Calculated properties

Formula & Space group & System & Theory & Remark & Result & observed \\
\hline
tetragonal ZrO₂ & - & - & B3LYP & - & theoretical minimum direct band gap 6.177 eV & ZrO2 (tetragonal, P42/nmc): smallest direct gap = 5.87 eV (film, nanostructure, 5 nm layers in Al2O3 nanolaminate, Al2O3 absorption subtracted, optical transmission and reflection) \\
ZrSnSe4 & P-4m2 & - & GGA-PBE & - & enthalpy of formation -0.6 eV per atom & - \\
Al2NP & P3m1 & - & PBE+SOC & - & atomic volume 15 Å³ per atom & - \\
monoclinic AgBiO₂ & C2/m & - & DFT-LDA & - & enthalpy of formation -1.0 eV per atom & - \\
orthorhombic AuSi₄ & Ccce & at 10 GPa & PET-OMat-S (machine-learned potential) & - & atomic volume 15 Å³ per atom & - \\
Heusler Ru₂TiSn & - & - & MACE-MPA-0 (machine-learned potential) & - & bulk modulus K 235 GPa & - \\
trigonal Pd₃P₂S₈ & P3̄m1 & +1.5% uniaxial strain along [1-100] & PBE+D3(BJ) & - & mean ε_trans -0.392 % & - \\
monoclinic Fe₂BSb & P2₁ & +1.5% biaxial strain in the (001) plane & GGA-PBE & - & a-axis lattice constant 4.138 Å; lattice constant b 5.100 Å; c lattice constant 5.380 Å; density 7.168 g cm⁻³; mean NN distance 2.169 Å; smallest first-neighbour distance of iron 1.976 Å & - \\
cubic GeCo & Pm3̄m & spins alternating (001) planes & GGA-PBEsol & doubtful: it includes the strain energy of another functional's geometry & ΔE vs. the FM-initialized calculation 26.25 meV per Co atom & - \\
orthorhombic W₂Se₃Te & Imm2 & -1.5% biaxial strain in the (010) plane & PET-MAD-S 1.6+D3(BJ) (machine-learned potential) & - & atomic volume 22 Å³ per atom & - \\
rhombohedral BaMgSe₂ & R3̄m & at 6 GPa & GGA-PBE & - & a-axis lattice constant 4.150 Å; c lattice constant 20.55 Å; density 5.194 g cm⁻³; mean NN distance 2.861 Å; smallest first-neighbour distance of barium 3.152 Å; maximum first-shell Ba–neighbour separation r_max 3.152 Å & - \\
Cd6ZnSTe6 & Cm & - & GGA-PBE & - & hole effective mass (harmonic mean over directions) 0.161 m_e & - \\